DFT results

LaNi4Co [Cmmm] was studied in DFT-PBEsol, where its density of states within about 0.2 eV of the Fermi level equals 1.185 states/eV per atom, its spin polarisation near the Fermi level equals -60.33 % and its largest spin moment on one atom equals 1.335 μB.
InCo7 [Fm-3m] was studied in DFT (LDA), where its density of states within about 0.2 eV of the Fermi level equals 1.600 states/eV per atom, its spin polarisation near the Fermi level equals -69.27 % and its largest spin moment on one atom equals 1.500 μB.
U4Ir4TlIn [P4/m] (+2.25% biaxial strain in the (001) plane, other dimensions held) was studied in DFT-r2SCAN, where its density of states within about 0.2 eV of the Fermi level equals 1.203 states/eV per atom, its spin polarisation near the Fermi level equals 44.78 % and its largest spin moment on one atom equals 1.916 μB.
Within TM, Fe5ZrB2 [Immm] (spins ferromagnetic) is found to have a density of states within about 0.2 eV of the Fermi level of 0.552 states/eV per atom, a spin polarisation near the Fermi level of -14.74 % and a largest spin moment on one atom of 2.081 μB.
Within optB88-vdW, Bi2ScHf3As2 [P3m1] is found to have a density of states within about 0.2 eV of the Fermi level of 0.527 states/eV per atom.
Zn2AuCaGe [I4mm] was studied in DFT-HSE06, where its density of states within about 0.2 eV of the Fermi level equals 0.277 states/eV per atom.
Within HISS, Cu3Ag5 [P2/m] (+1.6% biaxial strain in the (001) plane) is found to have a density of states within about 0.2 eV of the Fermi level of 0.240 states/eV per atom.
Sc3Pd2Ga4 [P-6] was studied in AM05, where its density of states within about 0.2 eV of the Fermi level equals 0.356 states/eV per atom.
Within DFT-PBEsol, SmCsO2 [R-3m] (on the lattice of RbSmO2) is found to have a density of states within about 0.2 eV of the Fermi level of 1.530 states/eV per atom, a mean Fermi velocity of 0.572 10⁵ m/s, a spin polarisation near the Fermi level of 100 % and a largest spin moment on one atom of 5.025 μB.
ordered SrRhGe0.5Si0.5 [P4mm] was studied in DFT-HSE06, where its density of states within about 0.2 eV of the Fermi level equals 0.384 states/eV per atom.
Within DFT-HSE06, Zr3Hf3GeSi2 [P-62m] (+1.5% biaxial strain in the (11-20) plane, other dimensions held) is found to have a density of states within about 0.2 eV of the Fermi level of 0.365 states/eV per atom, an energy relative to the unstrained cell of 8.599 meV/atom and a mean in-plane stress, positive in tension of 4.478 GPa.
Within DFT-PBEsol, Al4PdSc5 [P4/mmm] (remark: doubtful) is found to have a density of states within about 0.2 eV of the Fermi level of 0.405 states/eV per atom.
Within rev-vdW-DF2, Ti4N3 [I4/mmm] (at 10 GPa) is found to have a density of states within about 0.2 eV of the Fermi level of 0.535 states/eV per atom.
Within DFT-PBEsol, VIr3Ga2 [P4/mmm] (at 5 GPa) is found to have a density of states within about 0.2 eV of the Fermi level of 0.479 states/eV per atom, a shear modulus (Hill average) of 114.0 GPa, a Young's modulus (Hill average) of 301.6 GPa, an elastic constant C12 of 140.4 GPa, an elastic constant C13 of 233.5 GPa and an elastic constant C33 of 349.0 GPa.
NiPt2Co2 [Imm2] (-1.5% biaxial strain in the (001) plane) was studied in DFT-PBEsol, where its density of states within about 0.2 eV of the Fermi level equals 1.124 states/eV per atom, its spin polarisation near the Fermi level equals -54.70 %, its largest spin moment on one atom equals 1.779 μB, its energy relative to the unstrained cell equals 6.376 meV/atom and its mean in-plane stress, positive in tension equals -5.424 GPa.
tantalum disulphide [R-3m] (-2% uniaxial strain along [11-20]) was studied in r2SCAN+rVV10, where its density of states within about 0.2 eV of the Fermi level equals 0.477 states/eV per atom and its mean Fermi velocity equals 5.545 10⁵ m/s.
Within DFT-r2SCAN, Zr3IrPdIn3 [P-6] is found to have a density of states within about 0.2 eV of the Fermi level of 0.401 states/eV per atom.
Within MS1, AgPd2Mg [Fm-3m] is found to have a density of states within about 0.2 eV of the Fermi level of 0.180 states/eV per atom and an energy relative to the P4/mmm structure of 16.70 meV/atom.
Ta2Zn2C [R-3m] (on the lattice of Ta2Au2C) was studied in r2SCAN+SOC, where its density of states within about 0.2 eV of the Fermi level equals 0.412 states/eV per atom.
Within LAK, Pb2PtLaSi [I4mm] (+2.4% uniaxial strain along [110]) is found to have a density of states within about 0.2 eV of the Fermi level of 0.271 states/eV per atom.
NiPd2RuSi4 [Pm] was studied in AM05, where its density of states within about 0.2 eV of the Fermi level equals 0.244 states/eV per atom.
Within r2SCAN+rVV10, TaNb6 [I4/mmm] (+2.4% biaxial strain in the (001) plane, other dimensions held) is found to have a density of states within about 0.2 eV of the Fermi level of 1.552 states/eV per atom.
La2Ni2In [P4/mbm] was studied in DFT-PBEsol, where its density of states within about 0.2 eV of the Fermi level equals 0.657 states/eV per atom.
Co3Ni3RuTi [Amm2] was studied in OFR2, where its density of states within about 0.2 eV of the Fermi level equals 1.193 states/eV per atom, its spin polarisation near the Fermi level equals -57.58 % and its largest spin moment on one atom equals 1.646 μB.